DFT results

PET-OMat-S+D3(BJ) (machine-learned potential) gives CsRb2TlCl4 (I4/mmm) a second-order elastic constant C44 of 3.82 GPa, an ω_max(Γ) of the simulation cell of 146.2 cm-1, a Poisson's ratio (Voigt–Reuss–Hill average) of 0.306, a longitudinal sound velocity vl (polycrystalline) of 2.682 km s⁻¹, a speed of sound (shear waves, polycrystal) of 1.416 km s⁻¹ and an elastic-constant Debye temperature TD of 141.8 K.

DFT (PBEsol) gives AlIrMoW (F4̄3m) a second-order elastic constant C44 of 120.8 GPa, a Poisson's ratio (Voigt–Reuss–Hill average) of 0.313, a longitudinal sound velocity vl (polycrystalline) of 5.506 km s⁻¹, a speed of sound (shear waves, polycrystal) of 2.871 km s⁻¹ and an elastic-constant Debye temperature TD of 390.6 K.

HSE06 hybrid DFT predicts that AlCuNbNi (F4̄3m) has a second-order elastic constant C44 of 92.43 GPa, a Poisson's ratio (Voigt–Reuss–Hill average) of 0.350, a longitudinal sound velocity vl (polycrystalline) of 5.905 km s⁻¹, a speed of sound (shear waves, polycrystal) of 2.838 km s⁻¹ and an elastic-constant Debye temperature TD of 398.6 K.

PET-OMat-S+D3(BJ) (machine-learned potential) gives ordered Rb₀.₅K₀.₅CuSe (P3̄m1) a second-order elastic constant C44 of 19.39 GPa, a Poisson's ratio (Voigt–Reuss–Hill average) of 0.236, a longitudinal sound velocity vl (polycrystalline) of 4.033 km s⁻¹, a speed of sound (shear waves, polycrystal) of 2.370 km s⁻¹ and an elastic-constant Debye temperature TD of 270.3 K.

PET-OMAD-S (machine-learned potential) gives GaPd₅Y (P4/mmm) a second-order elastic constant C44 of 52.03 GPa, a Poisson's ratio (Voigt–Reuss–Hill average) of 0.341, a longitudinal sound velocity vl (polycrystalline) of 4.526 km s⁻¹, a speed of sound (shear waves, polycrystal) of 2.221 km s⁻¹ and an elastic-constant Debye temperature TD of 291.9 K.

PET-OMat-S (machine-learned potential) predicts that GeTiZr (P6̄2m) has a second-order elastic constant C44 of 86.74 GPa, a Poisson's ratio (Voigt–Reuss–Hill average) of 0.276, a longitudinal sound velocity vl (polycrystalline) of 5.783 km s⁻¹, a speed of sound (shear waves, polycrystal) of 3.217 km s⁻¹ and an elastic-constant Debye temperature TD of 405.4 K.

PET-OMat-S (machine-learned potential) gives ordered Mg₀.₂₅Hg₀.₂₅Zn₀.₅Te (I4̄) a second-order elastic constant C44 of 23.34 GPa, a Poisson's ratio (Voigt–Reuss–Hill average) of 0.302, a longitudinal sound velocity vl (polycrystalline) of 3.292 km s⁻¹, a speed of sound (shear waves, polycrystal) of 1.752 km s⁻¹ and an elastic-constant Debye temperature TD of 182.8 K.

PET-OMat-S (machine-learned potential) predicts that FePt₂Zn (P4/mmm) has a second-order elastic constant C44 of 85.61 GPa, a Poisson's ratio (Voigt–Reuss–Hill average) of 0.317, a longitudinal sound velocity vl (polycrystalline) of 4.354 km s⁻¹, a speed of sound (shear waves, polycrystal) of 2.253 km s⁻¹ and an elastic-constant Debye temperature TD of 309.2 K.